First-principles data

Crystal  Space group  System  Functional  Heat of formation [eV atom⁻¹]
Zn0.75Cd0.25Te  P63mc, no. 186  random alloy  r2SCAN+rVV10  -0.5